Computed values

## ruthenium aluminide (space group Pm-3m), (110) cleavage through a layer of substitutional Si on Ru sites, areal density of Si 1.99 per nm² (1 every 4 planar primitive cells), neutral cell, cut across a 2.11 Å interlayer gap, mixed Ru/Al termination on each face
PBEsol on rescaled r²SCAN geometries results
remark: not checked against measurements; may be of another magnetic state
change in unrelaxed cleavage energy per Si atom with respect to the pristine crystal: -1.17 eV
maximum traction under rigid separation (estimated at the r2SCAN peak-traction opening): 32.6 GPa
relative change in peak traction compared with the pure crystal, estimated at the r2SCAN peak opening: -6.5 %